gaseous Co(NH2), name: amidocobalt | G0W0@ωB97X-D3(BJ)//ωB97X-D3(BJ) (remark: not checked against measurements; spin-contaminated) | binding energy of occupied level 7 (counted from the highest, with levels of like energy grouped): 9.7 eV | binding energy of occupied level 8 (counted from the highest, with levels of like energy grouped): 10.0 eV | binding energy of occupied level 9 (counted from the highest, with levels of like energy grouped): 10.8 eV | binding energy of occupied level 10 (counted from the highest, with levels of like energy grouped): 11.2 eV | binding energy of occupied level 11 (counted from the highest, with levels of like energy grouped): 12.2 eV | binding energy of occupied level 12 (counted from the highest, with levels of like energy grouped): 12.7 eV
amorphous indium zinc oxide with an atomic In:Zn ratio of 1:1, O atom (bonded to 2 In and 1 Zn; 3.98 Å from the defect) at an O vacancy with one H 2.2 Å away (charge -1; as H on metal; the missing O was bonded to 2 In and 1 Zn; the metals nearest to the vacant site are Zn at 1.7 Å, In at 1.7 Å, In at 1.9 Å, Zn at 3.1 Å and Zn at 3.5 Å) | LAK on r²SCAN geometries (remark: such values missed their lab check; a learned potential made the glass; it may ionize in a larger cell; metals trap two of the electrons, and in HSE06 such forms are almost never as stable as charge +1) | quadrupole coupling C_Q of ¹⁷O: 4.87 MHz
amorphous InGaZnO_x (In/Ga/Zn molar ratio 2/1/3), O atom (neighbours Ga at 1.91 Å (which has 4 O), Zn at 2.02 Å (4 O), Zn at 2.07 Å (4 O), In at 2.21 Å (6 O)), sample 3, generated by quenching, no defect introduced | r2SCAN (remark: not checked against measurements; a learned potential made the glass) | initial-state O 1s binding-energy shift (relative to its element's mean in the defect-free film): 0.18 eV
F in place of O at the 180° domain wall on (100) in tetragonal BaTiO3, with a and b clamped to SrTiO3, charge +1, defect at (0.5, 0.5, 0) of the non-polar parent's cell, one defect per 65 Å² of wall, wall moving held flat | PBEsol on r²SCAN+rVV10 geometries (remark: not checked against measurements; the defect partly reverses its neighbours; uncorrected for its images' field, which can attract the wall) | barrier for the wall to step through the defect (easier direction): 0.165 eV | barrier for the wall to step through the defect (harder direction): 0.165 eV | highest overall climb for the wall to pass the defect (easier direction): 0.367 eV | highest overall climb for the wall to pass the defect (harder direction): 0.368 eV
amorphous In-Ga-Zn oxide (In:Ga:Zn = 5:1:3), H atom (neighbours Zn at 1.73 Å (which has 4 O), Zn at 1.94 Å (4 O), In at 2.27 Å (5 O); nearest O at 2.54 and 2.55 Å) at interstitial H (charge -1; as H on metal; nearest metals Zn at 1.7 Å, Zn at 1.9 Å, In at 2.3 Å, Ga at 2.4 Å and Zn at 3.1 Å) | LAK on r²SCAN geometries (remark: such values missed their lab check, which had only other elements; a learned potential made the glass; usually not the lowest form at this charge; the sign means little, as η is near 1) | quadrupole coupling C_Q of ²H: 0.028 MHz | field-gradient asymmetry η: 0.94
silicon (Si), fluorine interstitial defect adjacent to a substitutional platinum atom, most favourable atomic arrangement for each defect charge | HSE06 | lowest principal value of the elastic dipole (positive if it expands the crystal) (charge 0): -1.4 eV | middle principal value of the elastic dipole (positive if it expands the crystal) (charge 0): 3.6 eV | highest principal value of the elastic dipole (positive if it expands the crystal) (charge 0): 18.5 eV
the gas-phase dissociative ionization e⁻ + Sb(tBu)Cl2 → Sb(tBu)Cl + Cl⁺ + 2 e⁻ | PBE0-D3(BJ)//ωB97X-D3(BJ) (remark: not checked against measurements) | thermochemical threshold energy at 0 K: 16.47 eV
ZnO (P63mc) with Ce on 2.08% of the Zn sites (8.8×10²⁰ cm⁻³), periodic array of neutral dopants, at the undoped r2SCAN lattice, site symmetry m, no spin-orbit coupling | r2SCAN (remark: not checked against measurements; another form is close in energy, and other methods may prefer it; the relaxation didn't fully converge) | shift of the valence band edge on doping (aligned at the host's cores): -0.008 eV | spectral weight kept by the valence band edge: 92 % | share of the valence band edge on Ce: 0.1 % | spin splitting of the valence band edge (minority minus majority): 0.000 eV | shift of the conduction band edge on doping (aligned at the host's cores): 0.035 eV | spectral weight kept by the conduction band edge: 95 %